{"compound": "gaseous MgHEt", "system": "name: ethylhydridomagnesium", "method": "binary-encounter-Bethe (BEB) theory on Hartree-Fock orbitals with an ωB97M-V threshold", "remark": "not checked against measurements", "total electron ionization (EI) cross-section maximum [Å²]": 9.55, "energy of the electron-impact ionisation cross-section maximum [eV]": 62}
{"compound": "amorphous SiO2 with 4.1 OH per nm²", "system": "reaction O-H* + Hf(NO3)4 → O-Hf(NO3)3* + HNO3 at a full inhibitor layer of (dimethylamino)trimethylsilane (bound by SiMe3(NMe2) + H* → SiC3H9* + C2H7N; 2.8 per nm²), less one molecule per cell,, 1.45 nm² cell, gas at 10 Pa", "method": "transition-state theory on r2SCAN+rVV10", "remark": "not checked against measurements; one patch of a glass that a learned potential made; the slab has a lower form; with estimated vibrations", "log10 of the site-normalized net reaction rate in s⁻¹ at 150 °C, with competing channels neglected": 0.8, "log10 of the site-normalized net reaction rate in s⁻¹ at 250 °C, with competing channels neglected": 1.1, "log10 of the site-normalized net reaction rate in s⁻¹ at 350 °C, with competing channels neglected": 1.3}
{"compound": "OH-terminated m-HfO2(-111) (terminal OH: 2.3 nm⁻², bridging OH: 2.3 nm⁻²)", "system": "Hf atom (bonded to 4 F, and to 2 O of the surface) of intact adsorbed HfF4, surface coverage 0.76 nm⁻²", "method": "r2SCAN ΔSCF on r2SCAN+rVV10 geometries", "remark": "its lab check passed, but had no case like this; less sure for a transition metal in a compound", "Hf 4f7/2 core-level shift with respect to the substrate line [eV]": 0.99, "initial-state contribution to the Hf 4f7/2 core-level shift relative to the substrate peak [eV]": 0.08, "final-state term of ΔE_B(Hf 4f7/2) relative to the substrate peak [eV]": 0.91}
{"compound": "transition state of the gas-phase oxygen transfer Co(CO)3 + N2O → CoO(CO)3 + N2", "system": "doublet path, step 2 of 2", "method": "ωB97X-D3(BJ)", "remark": "spin-contaminated", "magnitude of ν_imag [cm^-1]": 554, "net charge of the first reactant fragment from Hirshfeld population analysis [e]": 0.32, "net spin population (α − β) on the first reactant moiety": 0.10}
{"compound": "MoF6 adsorbed on Ru(0001)-(2×2)-O with 0.25 ML O in hcp hollows", "system": "not dissociated, surface concentration 0.99E14 cm-2", "method": "r2SCAN+rVV10", "remark": "partly dissociated, with a bond stretched by over 18%", "surface preparation energy (distortion to the adsorption geometry) [eV]": 0.25, "deformation energy of the adsorbate [eV]": 4.34, "interaction energy of the deformed adsorbate and surface [eV]": -5.87, "adsorption energy contribution from nonlocal vdW correlation [eV]": -0.60}
{"compound": "isolated system of one neutral helium atom and one neutral bismuth atom", "system": "for the lowest-energy unrestricted determinant found", "method": "scalar-relativistic r2SCAN", "2M_S at R = 0.35 Å": 1, "2M_S at R = 0.4 Å": 1, "2M_S at R = 0.45 Å": 1, "2M_S at R = 0.5 Å": 1, "2M_S at R = 0.6 Å": 1, "2M_S at R = 0.7 Å": 1}
{"compound": "the gas-phase reaction Ti(C5Me5)(OtBu)3 → Ti(C5Me5)(OH)(OtBu)2 + Me2C=CH2", "method": "r2SCAN-D4//PBE0-D3(BJ)", "remark": "not checked against measurements", "single-step enthalpy barrier at 298 K [kJ/mol]": 204.4}
{"compound": "decomposition of surface-bound CH3CO to surface-bound CH3C and oxygen adatom on Ir(111)", "method": "r2SCAN+rVV10//rev-vdW-DF2", "remark": "the same calculation in rev-vdW-DF2 missed its lab check", "E_TS − E_IS, with the adsorbed reactant as initial state [eV]": 1.54}
{"compound": "clean C54-TiSi2(001)", "system": "reaction MoO2Cl2 → MoOCl2* + O* at a full inhibitor layer of ethanol (bound by EtOH → C2H5O* + H*; 5.1 per nm²), in-plane cell area 1.57 nm², pressure of the gas 10 Pa", "method": "transition-state theory on r2SCAN+rVV10", "remark": "not checked against measurements; from a constrained structure, not a true saddle; the inhibitors move aside, over an unknown barrier; the product can fall back, so it assumes a further step that takes 1 s; the slab has a lower form; the top may be a constrained point on the way into the layer; with estimated vibrations", "log10 of the site-normalized net reaction rate in s⁻¹ at 250 °C, with competing channels neglected": 1.0, "log10 of the site-normalized net reaction rate in s⁻¹ at 400 °C, with competing channels neglected": 0.5, "log10 of the site-normalized net reaction rate in s⁻¹ at 550 °C, with competing channels neglected": -1.5}
{"compound": "monoclinic (P21/c) Hf0.5Zr0.5O2 with Ta on 3.12% of cation sites and N on 1.56% of anion sites", "system": "relaxed lattice parameters and positions (zero stress), one Zr16Hf15TaO63N SQS, no configurational averaging", "method": "r2SCAN+rVV10", "mean static dielectric constant at fixed strain": 18.7, "smallest principal value of ε_r^S (static)": 15.4, "middle principal static relative permittivity at fixed strain": 19.5, "largest eigenvalue of the static dielectric tensor at fixed strain": 21.2}
{"compound": "bare Ag(111)", "system": "ordered monolayer of the thiol C12H26S (R-SH → RS* + ½ H2, R = dodecyl), 5.56 molecules per nm², 2 per cell", "method": "r2SCAN+rVV10 on rev-vdW-DF2 geometries", "remark": "not checked against measurements", "bare-substrate work function [eV]": 4.53}
{"compound": "H-passivated GaP(001) with a 2×2 reconstruction", "system": "reaction AsH3(g) + H* → AsH2* + H2(g) (exchange with a surface group; the molecule's H atom bonds to the surface group's H atom, and the rest of the molecule stays on the surface) at a surface P atom, 1.18 nm² periodic cell with one H atom on every dimer", "method": "ωB97M-V//r2SCAN+rVV10", "remark": "not checked against measurements", "activation barrier from the adsorbed state [eV]": 1.92, "ΔE_TS with reactants at infinite separation as reference [eV]": 1.59, "backward barrier from the adsorbed products [eV]": 1.09, "E_a,overall incl. desorption (largest energy increase from any state to a later one) [eV]": 1.92}